Calculated properties

monoclinic Sr2AgSi2 (space group C2/m) / DFT-r2SCAN / absorption of a small sphere in water (400 to 700 nm): 15 μm²/μm³ / absorption of a small sphere in water (700 to 1350 nm): 7.0 μm²/μm³
orthorhombic Sc3CoPd (space group Fmmm) / DFT-r2SCAN / absorption of a small sphere in water (400 to 700 nm): 15 μm²/μm³ / absorption of a small sphere in water (700 to 1350 nm): 6.2 μm²/μm³
trigonal Mg3In2S6 (space group P3m1) / r2SCAN+rVV10 shifted to the HSE06 gap / calculated onset above band gap: 0.26 eV / onset of direct absorption at 10 per μm: 3.19 eV / direct absorption at 589 nm: 0.00 per μm / efficiency of an ideal solar cell 0.5 μm thick by direct absorption: 12.5 %
SmPdSb (space group P63/mmc) / DFT-r2SCAN / mean Bader basin volume (Sm): 19.3 Å³ / mean Bader basin volume (Pd): 23.0 Å³ / mean Bader basin volume (Sb): 28.8 Å³
monoclinic La4Bi2SbTe (space group P2/m), 121Sb Mössbauer spectrum / r2SCAN+rVV10 / isomer shift against InSb (Sb): 1.13 mm/s / quadrupole coupling (Sb): -0.66 mm/s / field gradient Vzz (Sb): 1.50 ×10²¹ V/m² / field gradient's asymmetry (Sb): 0.70
monoclinic Hf2Cr3Fe (space group C2/m) / DFT-r2SCAN / mean Bader charge (Hf): 1.20 e / mean Bader charge (Cr): -0.44 e / mean Bader charge (Fe): -1.08 e
TiCoIr2 (space group P4/mmm) / DFT-r2SCAN / sizes of spin moments (with spin-orbit coupling, Co): 1.56 μB
Rb3PaSe8 (space group I-42m) / r2SCAN+rVV10 / formation energy: -1.10 eV per atom
monoclinic Ca2AlVO6 (space group P21/c) / DFT-HSE06 / calculated band gap: 2.99 eV
trigonal La2YSb3 (space group P-3m1) / r2SCAN+rVV10 / interband ε2 (0.5 eV): 1.2 / interband ε2 (0.75 eV): 9.3 / interband ε2 (1 eV): 12 / interband ε2 (1.25 eV): 14 / interband ε2 (1.5 eV): 12 / interband ε2 (2 eV): 10
monoclinic Ti2V4In3N3 (space group C2/c) / DFT-r2SCAN / nearest neighbours (Ti–N): 2.05 Å / nearest neighbours (V–N): 2.05 Å / nearest neighbours (Ti–In): 2.93 Å
Ru5AuAl6 (space group Immm) / DFT-r2SCAN / elastic constant (C44): 123 GPa / elastic constant (C55): 129 GPa / elastic constant (C66): 113 GPa